{"formula": "α-vanadium(V) oxide", "sg": "Pmmn, No. 59", "case": "Nb_V center", "xc": "HSE06", "(3+/2+) triple donor level above the valence band [eV]": 0.95, "(3+/2+) triple donor level below the conduction band [eV]": 2.43, "(2+/0) transition level above the valence band [eV]": 1.01, "(2+/0) transition level below the conduction band [eV]": 2.36}